When Eu(H2PO4)2 (space group P1) is calculated with r²SCAN+rVV10, the magnetic polarization J is 0.52 T.
When Fr2PuCl6 (space group P-3m1) is calculated with r²SCAN+U, the magnetic polarization J is 0.15 T.
We ran DFT (r2SCAN) on FeTi6S12 (space group C2/m) and found that its magnetic polarization J is 0.080 T and its spin polarization ratio at the Fermi level is -28 %.
We ran r²SCAN+U on SrCa7Mn5Ti3O24 (space group Cm) and found that its magnetic polarization J is 0.081 T.